Computed values

ordered MoGe<sub>0.75</sub>Si<sub>1.25</sub> [No. 99], neutral Si vacancy defect (VSi) (site 5 of 5), vs. pure elements, 48 atoms/cell
functional: DFT-r2SCAN
formation enthalpy: 2.88 eV

Zr<sub>3</sub>Se<sub>4</sub>Te<sub>2</sub>, neutral Se vacancy defect (VSe) (site 2 of 2) in a sheet, vs. pure elements, 27 atoms/cell
functional: DFT-HSE06
remark: doubtful: it includes the strain energy of another functional's geometry
formation enthalpy: 3.24 eV

Pd<sub>9</sub>RhFe<sub>2</sub> [No. 123], neutral Pd on the Rh site (PdRh), vs. pure elements, 48 atoms/cell
functional: SevenNet-l3i5 (machine-learned potential)
formation enthalpy: -0.39 eV

Cr<sub>3</sub>Mo<sub>4</sub> [No. 191], neutral Cr vacancy defect (VCr), Cr-rich environment, 28 atoms per supercell
functional: DFT (LDA)
remark: doubtful: it includes the strain energy of another functional's geometry
formation enthalpy: 3.12 eV

Pd3Au2Al [C2/m], neutral Au vacancy (site 3 of 3), 36-atom cell, from the pure elements
functional: BLYP
remark: doubtful: it includes the strain energy of another functional's geometry
formation enthalpy: 0.31 eV

AgScSrSSe<sub>2</sub> [No. 63], neutral Li interstitial defect (Li<sub>i</sub>), vs. pure elements, 36 atoms/cell
functional: DFT (LDA)
remark: doubtful: it includes the strain energy of another functional's geometry
formation enthalpy: -0.47 eV

Sc<sub>5</sub>N<sub>4</sub> [No. 166], neutral Sc vacancy defect (VSc) (site 3 of 3), N-rich environment, 36 atoms per supercell
functional: DFT (LDA)
remark: doubtful: it includes the strain energy of another functional's geometry
formation enthalpy: 2.25 eV

TiBiSe2 [P-6m2], neutral Ti-on-Bi antisite, 36-atom cell, from the pure elements
functional: DFT (LDA)
remark: doubtful: it includes the strain energy of another functional's geometry
formation enthalpy: 0.07 eV

ordered Sn<sub>0.5</sub>Ge<sub>0.25</sub>Si<sub>0.25</sub> [No. 122], neutral Si on the Ge site (SiGe), vs. pure elements, 32 atoms/cell
functional: MS1
remark: doubtful: it includes the strain energy of another functional's geometry
formation enthalpy: 0.30 eV

Ga<sub>2</sub>In<sub>4</sub>As<sub>5</sub>Sb [No. 1], neutral As vacancy defect (VAs) (site 1 of 5), vs. pure elements, 24 atoms/cell
functional: vdW-DF3-opt1
remark: doubtful: it includes the strain energy of another functional's geometry
formation enthalpy: 2.13 eV

Ti5Ta3C4 [R3m], neutral Ti vacancy (site 3 of 3), 24-atom cell, from the pure elements
functional: r2SCAN+SOC
remark: doubtful: it includes the strain energy of another functional's geometry
formation enthalpy: 4.57 eV

Sn2PtS2Se4 [P3m1], neutral S-on-Se antisite (site 3 of 4), 63-atom cell, from the pure elements
functional: rVV10
formation enthalpy: -0.11 eV